First-principles data

Q: What does r2SCAN+rVV10 give for one N2 molecule in amorphous SiO2 of ordinary density, built by bond switching (at one cell's bottleneck, in a ring of 7 Si and 7 O atoms, centred 2.38 Å from the nearest atom of the undisturbed glass, closest contact N to O 2.53 Å, at the transition state) (remark: the glass is a bond-switching model)?
A: The harmonic vibrational frequency of the guest's highest mode with the glass atoms frozen is 2480 1/cm, the 2nd highest harmonic frequency from the guest-only partial Hessian is 280 1/cm, the 3rd highest harmonic frequency of the guest (host atoms fixed) is 260 1/cm, the 4th highest harmonic frequency of the guest (host atoms fixed) is 210 1/cm and the 5th highest harmonic frequency of the guest (host atoms fixed) is 190 1/cm.

Task: estimate the r2SCAN+rVV10 result for one CH4 molecule in BPSG with an atomic ratio B:P:Si = 3:2:14 (modeled as Si28B6P4O75) (at one cell's lowest site, centred 2.88 Å from the nearest atom of the undisturbed glass, closest contact H to O 2.61 Å, at rest) (remark: the glass is a bond-switching model).
Answer: 7th highest harmonic frequency of the guest (host atoms fixed) 1320 1/cm, 8th highest harmonic frequency of the guest (host atoms fixed) 1310 1/cm, 9th highest harmonic frequency of the guest (host atoms fixed) 1300 1/cm, 10th highest harmonic frequency of the guest (host atoms fixed) 270 1/cm, 11th highest harmonic frequency of the guest (host atoms fixed) 240 1/cm and 12th highest harmonic frequency of the guest (host atoms fixed) 160 1/cm

Q: What does r2SCAN+rVV10 give for one Xe atom in bridged organosilica glass (SiCOH) with 25% CH2 and 75% O bridges (simulated as Si32C16O48H32) (at one cell's lowest site, centred 2.72 Å from the nearest atom of the undisturbed glass, closest contact Xe to H 2.89 Å, at rest) (remark: the glass is a bond-switching model)?
A: The harmonic vibrational frequency of the guest's highest mode with the glass atoms frozen is 70 1/cm, the 2nd highest harmonic frequency from the guest-only partial Hessian is 60 1/cm and the 3rd highest harmonic frequency of the guest (host atoms fixed) is 30 1/cm.

Q: What does r2SCAN+rVV10 give for one NH3 molecule in methylated silica glass (SiCOH) with equal numbers of methyl groups and Si atoms (simulation cell Si22C22O33H66) (at one cell's lowest site, centred 2.46 Å from the nearest atom of the undisturbed glass, closest contact H to O 2.27 Å, at rest) (remark: the glass is a bond-switching model)?
A: The 7th highest harmonic frequency of the guest (host atoms fixed) is 260 1/cm, the 8th highest harmonic frequency of the guest (host atoms fixed) is 220 1/cm, the 9th highest harmonic frequency of the guest (host atoms fixed) is 150 1/cm, the 10th highest harmonic frequency of the guest (host atoms fixed) is 120 1/cm and the 11th highest harmonic frequency of the guest (host atoms fixed) is 100 1/cm.

Q: What does r2SCAN+rVV10 give for one NH3 molecule in hydrogenated amorphous silicon carbide (SiC:H) with 42% H (modelled as Si40C44H60) (at one cell's lowest site, centred 2.8 Å from the nearest atom of the undisturbed glass, closest contact H to H 2.36 Å, at rest) (remark: the glass is a bond-switching model)?
A: The harmonic vibrational frequency of the guest's highest mode with the glass atoms frozen is 3540 1/cm, the 2nd highest harmonic frequency from the guest-only partial Hessian is 3530 1/cm, the 3rd highest harmonic frequency of the guest (host atoms fixed) is 3420 1/cm, the 4th highest harmonic frequency of the guest (host atoms fixed) is 1640 1/cm, the 5th highest harmonic frequency of the guest (host atoms fixed) is 1630 1/cm and the 6th highest harmonic frequency of the guest (host atoms fixed) is 1060 1/cm.

Q: What does r2SCAN+rVV10 give for one H2 molecule in InGaZnO4 with an amorphous structure (at one cell's lowest site, centred 2.01 Å from the nearest atom of the undisturbed glass, closest contact H to Zn 2.00 Å, at rest) (remark: a learned potential made the glass; for the intact gas, which may also react with the glass)?
A: The harmonic vibrational frequency of the guest's highest mode with the glass atoms frozen is 4040 1/cm, the 2nd highest harmonic frequency from the guest-only partial Hessian is 800 1/cm, the 3rd highest harmonic frequency of the guest (host atoms fixed) is 640 1/cm, the 4th highest harmonic frequency of the guest (host atoms fixed) is 460 1/cm, the 5th highest harmonic frequency of the guest (host atoms fixed) is 300 1/cm and the 6th highest harmonic frequency of the guest (host atoms fixed) is 260 1/cm.

Task: estimate the r2SCAN+rVV10 result for one triplet O2 molecule in porous organosilicate glass (SiCOH) with a CH3:Si ratio of 2:3 (Si27C18O45H54 model) (at one cell's bottleneck, centred 2.62 Å from the nearest atom of the undisturbed glass, closest contact O to H 2.75 Å, at the transition state) (remark: the glass is a bond-switching model; the search can miss sites where the gas takes an electron or reacts; a lower path may be missing; the top is approximate, as no saddle converged).
Answer: harmonic vibrational frequency of the guest's highest mode with the glass atoms frozen 1630 1/cm, 2nd highest harmonic frequency from the guest-only partial Hessian 60 1/cm, 3rd highest harmonic frequency of the guest (host atoms fixed) 60 1/cm and 4th highest harmonic frequency of the guest (host atoms fixed) 50 1/cm

Q: What does r2SCAN+rVV10 give for one NH3 molecule in amorphous SiO2 with one OH group to six Si (modelled as Si36O75H6) (at one cell's lowest site, centred 2.52 Å from the nearest atom of the undisturbed glass, closest contact N to H 1.65 Å, at rest) (remark: the glass is a bond-switching model)?
A: The 7th highest harmonic frequency of the guest (host atoms fixed) is 510 1/cm, the 8th highest harmonic frequency of the guest (host atoms fixed) is 480 1/cm, the 9th highest harmonic frequency of the guest (host atoms fixed) is 240 1/cm, the 10th highest harmonic frequency of the guest (host atoms fixed) is 200 1/cm, the 11th highest harmonic frequency of the guest (host atoms fixed) is 180 1/cm and the 12th highest harmonic frequency of the guest (host atoms fixed) is 160 1/cm.

Task: estimate the r2SCAN+rVV10 result for one NH3 molecule in amorphous silicon oxycarbide with 9% C and no H (modelled as Si42C10O64) (at one cell's bottleneck, in a ring of 9 Si, 2 C and 7 O atoms, centred 1.57 Å from the nearest atom of the undisturbed glass, closest contact H to O 1.70 Å, at the transition state) (remark: the glass is a bond-switching model; for the intact gas, which may also react with the glass).
Answer: 7th highest harmonic frequency of the guest (host atoms fixed) 1000 1/cm, 8th highest harmonic frequency of the guest (host atoms fixed) 860 1/cm, 9th highest harmonic frequency of the guest (host atoms fixed) 700 1/cm, 10th highest harmonic frequency of the guest (host atoms fixed) 390 1/cm and 11th highest harmonic frequency of the guest (host atoms fixed) 270 1/cm

Task: estimate the r2SCAN+rVV10 result for one CO molecule in hydrogenated amorphous carbon (a-C:H) with 36% H (modelled as C96H54) (at one cell's bottleneck, in a ring of 23 C atoms, centred 1.57 Å from the nearest atom of the undisturbed glass, closest contact O to H 2.06 Å, at the transition state) (remark: the glass is a bond-switching model; for the intact gas, which may also react with the glass).
Answer: harmonic vibrational frequency of the guest's highest mode with the glass atoms frozen 2040 1/cm, 2nd highest harmonic frequency from the guest-only partial Hessian 370 1/cm, 3rd highest harmonic frequency of the guest (host atoms fixed) 290 1/cm, 4th highest harmonic frequency of the guest (host atoms fixed) 230 1/cm and 5th highest harmonic frequency of the guest (host atoms fixed) 210 1/cm

Task: estimate the r2SCAN+rVV10 result for one triplet O2 molecule in amorphous Si36N22C28H54 (SiCN:H, [H] = 39 at.%) (at one cell's bottleneck, centred 2.02 Å from the nearest atom of the undisturbed glass, closest contact O to H 2.09 Å, at the transition state) (remark: the glass is a bond-switching model; the search can miss sites where the gas takes an electron or reacts).
Answer: harmonic vibrational frequency of the guest's highest mode with the glass atoms frozen 1590 1/cm, 2nd highest harmonic frequency from the guest-only partial Hessian 200 1/cm, 3rd highest harmonic frequency of the guest (host atoms fixed) 190 1/cm, 4th highest harmonic frequency of the guest (host atoms fixed) 130 1/cm and 5th highest harmonic frequency of the guest (host atoms fixed) 120 1/cm

Task: estimate the r2SCAN+rVV10 result for one H2 molecule in Al2O3 with an amorphous structure (at one cell's lowest site, centred 2.61 Å from the nearest atom of the undisturbed glass, closest contact H to O 2.32 Å, at rest) (remark: a learned potential made the glass).
Answer: harmonic vibrational frequency of the guest's highest mode with the glass atoms frozen 4340 1/cm, 2nd highest harmonic frequency from the guest-only partial Hessian 470 1/cm, 3rd highest harmonic frequency of the guest (host atoms fixed) 450 1/cm, 4th highest harmonic frequency of the guest (host atoms fixed) 390 1/cm, 5th highest harmonic frequency of the guest (host atoms fixed) 350 1/cm and 6th highest harmonic frequency of the guest (host atoms fixed) 270 1/cm

Q: What does r2SCAN+rVV10 give for one Ar atom in Si2N2O with an amorphous structure (at one cell's bottleneck, in a ring of 6 Si, 5 N and 1 O atoms, centred 1.56 Å from the nearest atom of the undisturbed glass, closest contact Ar to O 2.23 Å, at the transition state) (remark: a learned potential made the glass)?
A: The harmonic vibrational frequency of the guest's highest mode with the glass atoms frozen is 420 1/cm and the 2nd highest harmonic frequency from the guest-only partial Hessian is 290 1/cm.

Q: What does r2SCAN+rVV10 give for one He atom in TiO2 with an amorphous structure (at one cell's bottleneck, in a ring of 6 Ti and 6 O atoms, centred 1.34 Å from the nearest atom of the undisturbed glass, closest contact He to O 2.02 Å, at the transition state) (remark: a learned potential made the glass; bonds of the glass change)?
A: The harmonic vibrational frequency of the guest's highest mode with the glass atoms frozen is 680 1/cm and the 2nd highest harmonic frequency from the guest-only partial Hessian is 400 1/cm.

Q: What does r2SCAN+rVV10 give for one H2 molecule in hydrogenated amorphous silicon nitride (SiN:H) with 20% H (modelled as Si44N62H26) (at one cell's bottleneck, in a ring of 10 Si and 10 N atoms, centred 1.68 Å from the nearest atom of the undisturbed glass, closest contact H to H 1.94 Å, at the transition state) (remark: the glass is a bond-switching model)?
A: The harmonic vibrational frequency of the guest's highest mode with the glass atoms frozen is 4420 1/cm, the 2nd highest harmonic frequency from the guest-only partial Hessian is 770 1/cm, the 3rd highest harmonic frequency of the guest (host atoms fixed) is 420 1/cm, the 4th highest harmonic frequency of the guest (host atoms fixed) is 400 1/cm and the 5th highest harmonic frequency of the guest (host atoms fixed) is 340 1/cm.

Q: What does r2SCAN+rVV10 give for one H2O molecule in HfO2 with an amorphous structure (at one cell's lowest site, centred 2.1 Å from the nearest atom of the undisturbed glass, closest contact H to O 1.33 Å, at rest) (remark: a learned potential made the glass; for the intact gas, which may also react with the glass)?
A: The 7th highest harmonic frequency of the guest (host atoms fixed) is 580 1/cm, the 8th highest harmonic frequency of the guest (host atoms fixed) is 310 1/cm and the 9th highest harmonic frequency of the guest (host atoms fixed) is 220 1/cm.

Q: What does r2SCAN+rVV10 give for one NH3 molecule in amorphous Si46N32C26H28 (SiCN:H, [H] = 21 at.%) (at one cell's bottleneck, in a ring of 9 Si, 4 C and 5 N atoms, centred 1.39 Å from the nearest atom of the undisturbed glass, closest contact H to H 1.69 Å, at the transition state) (remark: the glass is a bond-switching model; for the intact gas, which may also react with the glass)?
A: The harmonic vibrational frequency of the guest's highest mode with the glass atoms frozen is 3640 1/cm, the 2nd highest harmonic frequency from the guest-only partial Hessian is 3590 1/cm, the 3rd highest harmonic frequency of the guest (host atoms fixed) is 3440 1/cm, the 4th highest harmonic frequency of the guest (host atoms fixed) is 1630 1/cm, the 5th highest harmonic frequency of the guest (host atoms fixed) is 1630 1/cm and the 6th highest harmonic frequency of the guest (host atoms fixed) is 1120 1/cm.

Q: What does r2SCAN+rVV10 give for one H2O molecule in Ga2O3 with an amorphous structure (at one cell's lowest site, centred 2.3 Å from the nearest atom of the undisturbed glass, closest contact H to O 1.68 Å, at rest) (remark: a learned potential made the glass; for the intact gas, which may also react with the glass)?
A: The 7th highest harmonic frequency of the guest (host atoms fixed) is 300 1/cm, the 8th highest harmonic frequency of the guest (host atoms fixed) is 290 1/cm and the 9th highest harmonic frequency of the guest (host atoms fixed) is 230 1/cm.

Q: What does r2SCAN+rVV10 give for one H2O molecule in a-Si:H with C_H = 10 at.% (simulation cell: H12Si108) (at one cell's lowest site, centred 2.81 Å from the nearest atom of the undisturbed glass, closest contact H to Si 2.52 Å, at rest) (remark: a learned potential made the glass; for the intact gas, which may also react with the glass)?
A: The harmonic vibrational frequency of the guest's highest mode with the glass atoms frozen is 3670 1/cm, the 2nd highest harmonic frequency from the guest-only partial Hessian is 3580 1/cm, the 3rd highest harmonic frequency of the guest (host atoms fixed) is 1540 1/cm, the 4th highest harmonic frequency of the guest (host atoms fixed) is 330 1/cm, the 5th highest harmonic frequency of the guest (host atoms fixed) is 270 1/cm and the 6th highest harmonic frequency of the guest (host atoms fixed) is 210 1/cm.

Q: What does r2SCAN+rVV10 give for one triplet O2 molecule in HfSiO4 with an amorphous structure (at one cell's lowest site, centred 2.68 Å from the nearest atom of the undisturbed glass, closest contact O to O 2.68 Å, at rest) (remark: a learned potential made the glass; the search can miss sites where the gas takes an electron or reacts)?
A: The harmonic vibrational frequency of the guest's highest mode with the glass atoms frozen is 1630 1/cm, the 2nd highest harmonic frequency from the guest-only partial Hessian is 190 1/cm, the 3rd highest harmonic frequency of the guest (host atoms fixed) is 170 1/cm, the 4th highest harmonic frequency of the guest (host atoms fixed) is 120 1/cm, the 5th highest harmonic frequency of the guest (host atoms fixed) is 90 1/cm and the 6th highest harmonic frequency of the guest (host atoms fixed) is 90 1/cm.

Q: What does r2SCAN+rVV10 give for one Ne atom in Si32P4O74 model of phosphosilicate glass with one phosphorus atom per eight silicon atoms (at one cell's lowest site, centred 2.95 Å from the nearest atom of the undisturbed glass, closest contact Ne to O 2.96 Å, at rest) (remark: the glass is a bond-switching model)?
A: The harmonic vibrational frequency of the guest's highest mode with the glass atoms frozen is 90 1/cm, the 2nd highest harmonic frequency from the guest-only partial Hessian is 70 1/cm and the 3rd highest harmonic frequency of the guest (host atoms fixed) is 40 1/cm.

Q: What does r2SCAN+rVV10 give for one H2O molecule in x = 1.75 composition of a-SiOₓ modeled by Si40O70 (at one cell's bottleneck, in a ring of 11 Si and 9 O atoms, centred 2.03 Å from the nearest atom of the undisturbed glass, closest contact H to O 1.68 Å, at the transition state) (remark: the glass is a bond-switching model)?
A: The 7th highest harmonic frequency of the guest (host atoms fixed) is 260 1/cm and the 8th highest harmonic frequency of the guest (host atoms fixed) is 190 1/cm.

Q: What does r2SCAN+rVV10 give for one H2 molecule in amorphous Al3O3N (at one cell's bottleneck, in a ring of 4 Al and 4 O atoms, centred 1.89 Å from the nearest atom of the undisturbed glass, closest contact H to O 1.96 Å, at the transition state) (remark: a learned potential made the glass; bonds of the glass change; for the intact gas, which may also react with the glass)?
A: The harmonic vibrational frequency of the guest's highest mode with the glass atoms frozen is 4320 1/cm, the 2nd highest harmonic frequency from the guest-only partial Hessian is 1190 1/cm, the 3rd highest harmonic frequency of the guest (host atoms fixed) is 1140 1/cm, the 4th highest harmonic frequency of the guest (host atoms fixed) is 1070 1/cm and the 5th highest harmonic frequency of the guest (host atoms fixed) is 730 1/cm.

Q: What does r2SCAN+rVV10 give for one H2 molecule in amorphous Si4O5N2 (at one cell's lowest site, centred 2.85 Å from the nearest atom of the undisturbed glass, closest contact H to O 2.72 Å, at rest) (remark: a learned potential made the glass)?
A: The harmonic vibrational frequency of the guest's highest mode with the glass atoms frozen is 4360 1/cm, the 2nd highest harmonic frequency from the guest-only partial Hessian is 350 1/cm, the 3rd highest harmonic frequency of the guest (host atoms fixed) is 280 1/cm and the 4th highest harmonic frequency of the guest (host atoms fixed) is 180 1/cm.